DFT results

When 1T-vanadium diselenide (No. 164) is calculated with rVV10, the density of states within about 0.4 eV of the Fermi energy is 0.702 states/eV per atom, the spin polarisation near the Fermi level is 28.43 % and the maximum spin magnetic moment on a single atom is 0.842 μB.
We ran PBEsol on the (001) surface of V2MoO6 (P42/mnm) (4.1 Å film) and found that its surface energy γ is 1.48 J m⁻².
We ran GAM on trigonal Sr5Ta4O15 (No. 164) and found that its m_e* is 0.79 mₑ.
When cubic Nb12BiSb3 (No. 202) is calculated with r2SCAN, the heat of formation is -0.28 eV atom⁻¹.
We ran LDA on a (110)-oriented monoclinic HfTiGe4 surface (No. 12) (11.8 Å thick) and found that its density of states within about 0.2 eV of the Fermi energy is 0.675 states/eV per atom.
We ran WC on a neutral Ga-on-P antisite defect in orthorhombic Ga3AlPAs3 (No. 25) (supercell size: 32 atoms, reference: pure elements) and found that its formation energy is 2.72 eV.
When the (100) surface of Ni6SbTe2 (I4mm) (5.6 Å film) is calculated with r2SCAN (remark: doubtful: the cells may differ in a second way, such as a distortion that only some of them made, so their differences needn't come from the stated change), the extent of the slab's atomic coordinates along the surface normal is 4.826 angstrom.
When a (100)-oriented tetragonal BaAg2GaGe surface (No. 129) (9.1 Å thick) is calculated with LDA, the density of states within about 0.2 eV of the Fermi energy is 0.586 states/eV per atom.